DFT results

| Formula | Symmetry | Case | Theory | Remark | Result |
|---|---|---|---|---|---|
| TaW₅Mo₃ | P1̄ | neutral W(Mo) center (site 4 of 4), 36-atom cell | HSE06 | - | density of states within about 0.4 eV of the Fermi energy 0.337 states/eV per atom |
| K2NaI3 | Immm | neutral Na vacancy, 30-atom cell | PBEsol | doubtful | total spin magnetic moment of the cell 0.228 μB; largest local spin magnetic moment μ_spin 0.017 μB |
| SrAuCuGe₂(100) slab | I4̄m2 | 6.5 Å film | HSEsol | - | density of states within about 0.2 eV of the Fermi energy 0.359 states/eV per atom |
| Mg2PdBi | P4/mmm | (110) surface, 7.0 Å film | PBEsol | - | surface energy σ 0.7 J m-2 |